DFT results

amorphous In-Zn oxide (In:Zn = 2:1), In atom (bonded to 6 O; 3.48 Å from the defect) at an O vacancy holding one H (charge +1; as H on metal; the missing O was bonded to 1 In and 2 Zn; nearest metals Zn at 1.9 Å, In at 1.9 Å, Zn at 2.4 Å, In at 3.4 Å and In at 3.5 Å)
functional: LAK on r2SCAN geometries
remark: such values missed their lab check, which had only other elements; a learned potential made the glass
indium-115 quadrupolar coupling C_Q: -135 MHz

amorphous In-Ga-Zn oxide (In:Ga:Zn = 10:1:1), In atom (bonded to 5 O at 2.09 to 2.18 Å), defect-free, quenched sample 5
functional: LAK on r2SCAN geometries
remark: such values missed their lab check, which had only other elements; a learned potential made the glass
indium-115 quadrupolar coupling C_Q: 158 MHz